DFT results

## Mg3SeS2 (Cc)
Boltzmann equation in the hybrid HSE06 results
lattice thermal conductivity anisotropy ratio κ_max/κ_min at 300 K (BTE, HSE06): 1.22
smallest eigenvalue of κ_lat (HSE06, phonon BTE, T = 300 K): 11.67 W/(m K)
mean ratio of phonon linewidth to phonon frequency at 300 K from the Boltzmann equation with HSE06 force constants: 0.72 %
HSE06-BTE ⟨κ_l⟩ at 300 K: 12.97 W/(m K)
κ_l,avg (HSE06, T = 300 K, grain size 20 nm): 3.57 W/(m K)

## AgIn3As2Te2 (P-4m2)
Boltzmann equation in the hybrid HSE06 results
remark: k-mesh untested
lattice thermal conductivity anisotropy ratio κ_max/κ_min at 300 K (BTE, HSE06): 1.92
smallest eigenvalue of κ_lat (HSE06, phonon BTE, T = 300 K): 1.83 W/(m K)
HSE06-BTE ⟨κ_l⟩ at 300 K: 2.96 W/(m K)

## Gd2AsO5 (P4/n)
Boltzmann equation in the hybrid HSE06 results
remark: without scattering by spins
lattice thermal conductivity anisotropy ratio κ_max/κ_min at 300 K (BTE, HSE06): 1.18
smallest eigenvalue of κ_lat (HSE06, phonon BTE, T = 300 K): 3.84 W/(m K)
HSE06 lattice thermal conductivity κ_lat at 300 K, averaged over x, y and z: 4.07 W/(m K)

## Mo3Zn3N (Fd-3m)
Boltzmann equation in the hybrid HSE06 results
remark: without scattering by electrons; metallic, and in good metals electrons carry most of the heat; the lattice part leaves out scattering by electrons, so may be too high
lattice thermal conductivity anisotropy ratio κ_max/κ_min at 300 K (BTE, HSE06): 1.00
smallest principal value of the lattice thermal conductivity tensor at 300 K (HSE06): 10.0 W/(m K)
HSE06-BTE ⟨κ_l⟩ at 300 K: 10.04 W/(m K)

## In5SnSb3Te (P1)
Boltzmann equation in the hybrid HSE06 results
remark: k-mesh untested
lattice thermal conductivity anisotropy ratio κ_max/κ_min at 300 K (BTE, HSE06): 1.02
smallest eigenvalue of κ_lat (HSE06, phonon BTE, T = 300 K): 5.88 W/(m K)
HSE06-BTE ⟨κ_l⟩ at 300 K: 5.94 W/(m K)
κ_l,avg (HSE06, T = 300 K, grain size 20 nm): 1.4 W/(m K)

## Sc2GaTe (Cmcm)
Boltzmann equation in the hybrid HSE06 results
remark: without scattering by electrons; metallic, and in good metals electrons carry most of the heat; the lattice part leaves out scattering by electrons, so may be too high
lattice thermal conductivity anisotropy ratio κ_max/κ_min at 300 K (BTE, HSE06): 3.30
smallest eigenvalue of κ_lat (HSE06, phonon BTE, T = 300 K): 2.97 W/(m K)
HSE06-BTE ⟨κ_l⟩ at 300 K: 7.30 W/(m K)
κ_l,avg (HSE06, T = 300 K, grain size 20 nm): 3.11 W/(m K)

## double perovskite Ba2MnWO6 (Fm-3m)
Boltzmann equation in the hybrid HSE06 results
remark: without scattering by spins
lattice thermal conductivity anisotropy ratio κ_max/κ_min at 300 K (BTE, HSE06): 1.00
smallest eigenvalue of κ_lat (HSE06, phonon BTE, T = 300 K): 3.79 W/(m K)
HSE06 lattice thermal conductivity κ_lat at 300 K, averaged over x, y and z: 3.79 W/(m K)

## HgCrTeO6 (C2/c)
Boltzmann equation in the hybrid HSE06 results
remark: without scattering by spins
lattice thermal conductivity anisotropy ratio κ_max/κ_min at 300 K (BTE, HSE06): 2.78
smallest eigenvalue of κ_lat (HSE06, phonon BTE, T = 300 K): 2.67 W/(m K)
HSE06 lattice thermal conductivity κ_lat at 300 K, averaged over x, y and z: 5.36 W/(m K)

## grattarolaite (Fe3O3(PO4))
Boltzmann equation in the hybrid HSE06 results
remark: without scattering by spins
lattice thermal conductivity anisotropy ratio κ_max/κ_min at 300 K (BTE, HSE06): 1.00
smallest eigenvalue of κ_lat (HSE06, phonon BTE, T = 300 K): 5.21 W/(m K)
HSE06 lattice thermal conductivity κ_lat at 300 K, averaged over x, y and z: 5.2 W/(m K)

## In2SnSe (I-42d)
Boltzmann equation in the hybrid HSE06 results
remark: without scattering by electrons, k-mesh untested
lattice thermal conductivity anisotropy ratio κ_max/κ_min at 300 K (BTE, HSE06): 1.08
smallest eigenvalue of κ_lat (HSE06, phonon BTE, T = 300 K): 3.64 W/(m K)
HSE06 lattice thermal conductivity κ_lat at 300 K, averaged over x, y and z: 3.83 W/(m K)

## AlSiTe (R-3m)
Boltzmann equation in the hybrid HSE06+D3 results
remark: relaxed again to a volume 8% smaller than its try's
lattice thermal conductivity anisotropy ratio κ_max/κ_min at 300 K (BTE, HSE06): 8.08
relative weight of the Wigner coherence term in κ_lat at 300 K (BTE with the HSE06 hybrid functional): 0.20 %
mean ratio of phonon linewidth to phonon frequency at 300 K from the Boltzmann equation with HSE06 force constants: 0.46 %
smallest eigenvalue of κ_lat (HSE06, phonon BTE, T = 300 K): 3.78 W/(m K)
HSE06 lattice thermal conductivity κ_lat at 300 K, averaged over x, y and z: 21.64 W/(m K)

## CuAu-ordered In0.5Al0.5As (P-4m2)
Boltzmann equation in the hybrid HSE06 results
lattice thermal conductivity anisotropy ratio κ_max/κ_min at 300 K (BTE, HSE06): 1.34
smallest eigenvalue of κ_lat (HSE06, phonon BTE, T = 300 K): 21.27 W/(m K)
HSE06 average phonon linewidth-to-frequency ratio at 300 K: 0.4 %
HSE06-BTE ⟨κ_l⟩ at 300 K: 26.15 W/(m K)

## GeV2O6 (P-1)
Boltzmann equation in the hybrid HSE06 results
remark: without scattering by spins
lattice thermal conductivity anisotropy ratio κ_max/κ_min at 300 K (BTE, HSE06): 2.43
smallest eigenvalue of κ_lat (HSE06, phonon BTE, T = 300 K): 7.90 W/(m K)
HSE06 lattice thermal conductivity κ_lat at 300 K, averaged over x, y and z: 12.75 W/(m K)

## KGd2CuS4 (Cmcm)
Boltzmann equation in the hybrid HSE06 results
remark: without scattering by spins
lattice thermal conductivity anisotropy ratio κ_max/κ_min at 300 K (BTE, HSE06): 2.05
smallest eigenvalue of κ_lat (HSE06, phonon BTE, T = 300 K): 1.79 W/(m K)
HSE06 lattice thermal conductivity κ_lat at 300 K, averaged over x, y and z: 2.52 W/(m K)

## sarcopside-type Ni3(PO4)2 (P21/c)
Boltzmann equation in the hybrid HSE06 results
remark: without scattering by spins
lattice thermal conductivity anisotropy ratio κ_max/κ_min at 300 K (BTE, HSE06): 1.70
smallest principal value of the lattice thermal conductivity tensor at 300 K (HSE06): 5.05 W/(m K)
HSE06-BTE ⟨κ_l⟩ at 300 K: 7.06 W/(m K)

## MgZn2Te3 (Cc)
Boltzmann equation in the hybrid HSE06 results
lattice thermal conductivity anisotropy ratio κ_max/κ_min at 300 K (BTE, HSE06): 1.10
smallest eigenvalue of κ_lat (HSE06, phonon BTE, T = 300 K): 11.61 W/(m K)
mean ratio of phonon linewidth to phonon frequency at 300 K from the Boltzmann equation with HSE06 force constants: 0.99 %
HSE06 lattice thermal conductivity κ_lat at 300 K, averaged over x, y and z: 12.03 W/(m K)

## Cu3In2GaSe6 (C2)
Boltzmann equation in the hybrid HSE06 results
lattice thermal conductivity anisotropy ratio κ_max/κ_min at 300 K (BTE, HSE06): 1.11
smallest eigenvalue of κ_lat (HSE06, phonon BTE, T = 300 K): 4.82 W/(m K)
mean ratio of phonon linewidth to phonon frequency at 300 K from the Boltzmann equation with HSE06 force constants: 2.70 %
HSE06 lattice thermal conductivity κ_lat at 300 K, averaged over x, y and z: 5.17 W/(m K)

## Ca5V3O13 (P63/m)
Boltzmann equation in the hybrid HSE06 results
remark: without scattering by spins
lattice thermal conductivity anisotropy ratio κ_max/κ_min at 300 K (BTE, HSE06): 1.18
smallest principal value of the lattice thermal conductivity tensor at 300 K (HSE06): 1.85 W/(m K)
HSE06-BTE ⟨κ_l⟩ at 300 K: 1.96 W/(m K)

## NiPdF6 (R-3)
Boltzmann equation in the hybrid HSE06 results
remark: without scattering by spins
lattice thermal conductivity anisotropy ratio κ_max/κ_min at 300 K (BTE, HSE06): 1.39
smallest eigenvalue of κ_lat (HSE06, phonon BTE, T = 300 K): 9.19 W/(m K)
HSE06-BTE ⟨κ_l⟩ at 300 K: 10.38 W/(m K)
κ_l,avg (HSE06, T = 300 K, grain size 20 nm): 4.06 W/(m K)

## ZrVO4 (P2/c)
Boltzmann equation in the hybrid HSE06 results
remark: without scattering by spins
lattice thermal conductivity anisotropy ratio κ_max/κ_min at 300 K (BTE, HSE06): 1.78
smallest eigenvalue of κ_lat (HSE06, phonon BTE, T = 300 K): 5.75 W/(m K)
HSE06 lattice thermal conductivity κ_lat at 300 K, averaged over x, y and z: 8.29 W/(m K)

## BeZnGe2As4 (I-42m)
Boltzmann equation in the hybrid HSE06 results
remark: k-mesh untested
lattice thermal conductivity anisotropy ratio κ_max/κ_min at 300 K (BTE, HSE06): 1.32
smallest eigenvalue of κ_lat (HSE06, phonon BTE, T = 300 K): 24.58 W/(m K)
HSE06 lattice thermal conductivity κ_lat at 300 K, averaged over x, y and z: 29.8 W/(m K)

## Sr5CaO6 (C2/m)
Boltzmann equation in the hybrid HSE06 results
lattice thermal conductivity anisotropy ratio κ_max/κ_min at 300 K (BTE, HSE06): 1.24
smallest eigenvalue of κ_lat (HSE06, phonon BTE, T = 300 K): 5.27 W/(m K)
mean ratio of phonon linewidth to phonon frequency at 300 K from the Boltzmann equation with HSE06 force constants: 3.18 %
HSE06-BTE ⟨κ_l⟩ at 300 K: 5.76 W/(m K)
κ_l,avg (HSE06, T = 300 K, grain size 20 nm): 2.37 W/(m K)

## Na4CuO3 (Cc)
Boltzmann equation in the hybrid HSE06 results
remark: without scattering by spins
lattice thermal conductivity anisotropy ratio κ_max/κ_min at 300 K (BTE, HSE06): 1.17
smallest eigenvalue of κ_lat (HSE06, phonon BTE, T = 300 K): 1.14 W/(m K)
HSE06-BTE ⟨κ_l⟩ at 300 K: 1.23 W/(m K)

## Y2GeP (Cmcm)
Boltzmann equation in the hybrid HSE06 results
remark: without scattering by electrons; metallic, and in good metals electrons carry most of the heat; the lattice part leaves out scattering by electrons, so may be too high
lattice thermal conductivity anisotropy ratio κ_max/κ_min at 300 K (BTE, HSE06): 3.09
smallest eigenvalue of κ_lat (HSE06, phonon BTE, T = 300 K): 4.42 W/(m K)
HSE06 lattice thermal conductivity κ_lat at 300 K, averaged over x, y and z: 10.2 W/(m K)